Computed values

thermal ALD of CuAl2 on Al/Cu-terminated θ-CuAl2(101) from [Cu(iPr-amd)]2, then Al(N(CH3)2)3, then H2, doses: 10 Pa for 2 s then 100 Pa for 10 s then 100 Pa for 10 s, with 5 s purges, iPr-amd: N,N'-diisopropylacetamidinate
functional: a mean-field microkinetic model on rev-vdW-DF2 (worse than guessing on published processes)
remark: this model missed its lab check; growth from the precursor alone may be false; the precursor already loosens a ligand as it lands; the model has no sink for the precursor's carbon, so any that stays limits growth; saturation is unsure, as dense layers rebuild the surface; no growth of CuAl2, with solid C favoured; that may be false, as this functional puts deposition too far uphill
net Al deposition per ALD cycle at 100 °C: 0.00 atoms/nm²
net Cu deposition per ALD cycle at 100 °C: 0.012 atoms/nm²

thermal ALD of ZrAl3 on Al-terminated D023-ZrAl3(110) from ZrF4, then Al(N(CH3)2)3, then H2, doses: 10 Pa for 2 s then 100 Pa for 10 s then 100 Pa for 10 s, with 5 s purges
functional: a mean-field microkinetic model on r2SCAN+rVV10//rev-vdW-DF2 (worse than guessing on published processes)
remark: this model missed its lab check; saturation is unsure, as dense layers rebuild the surface; the cycles deposit an excess of the co-reactant's metal, off the film's composition, with solid AlN favoured; the co-reactant alone keeps depositing its own metal
net Al deposition per ALD cycle at 400 °C: 200 atoms/nm²
net Zr deposition per ALD cycle at 400 °C: 0.15 atoms/nm²

Ru(CO)₅/AlH(CH₃)₂ thermal ALD of RuAl (Ru(CO)₅ dosed first) on Al/Ru-terminated RuAl(110), doses: 10 Pa for 2 s then 100 Pa for 10 s, with 5 s purges
functional: a mean-field microkinetic model on rev-vdW-DF2 (worse than guessing on published processes)
remark: this model missed its lab check; growth from the precursor alone may be false; the model has no sink for the precursor's carbon, so any that stays limits growth; saturation is unsure, as dense layers rebuild the surface; no growth of RuAl, with solid C favoured; that may be false, as this functional puts deposition too far uphill
net Al deposition per ALD cycle at 100 °C: 0.00 atoms/nm²
net Ru deposition per ALD cycle at 100 °C: 0.00 atoms/nm²
net Al deposition per ALD cycle at 300 °C: 0.00 atoms/nm²
net Ru deposition per ALD cycle at 300 °C: 0.00 atoms/nm²
net Al deposition per ALD cycle at 400 °C: 0.00 atoms/nm²
net Ru deposition per ALD cycle at 400 °C: 0.00 atoms/nm²

Al₃Ti thermal ALD with alternating Ti(CH₃)Cl₃ and Al(C₂H₅)₃ pulses, Ti(CH₃)Cl₃ first, on Al-terminated Al₃Ti(110), doses: 10 Pa for 2 s then 100 Pa for 10 s, with 5 s purges
functional: a mean-field microkinetic model on r2SCAN+rVV10//rev-vdW-DF2 (worse than guessing on published processes)
remark: this model missed its lab check; growth from the precursor alone may be false; the model has no sink for the precursor's carbon, so any that stays limits growth; saturation is unsure, as dense layers rebuild the surface; unlimited, CVD-like growth from an endless supply of gas, off the film's composition, with solid TiC favoured; the amount may depend on the film's assumed reach
net Al deposition per ALD cycle at 400 °C: 310 atoms/nm²
net Ti deposition per ALD cycle at 400 °C: 260 atoms/nm²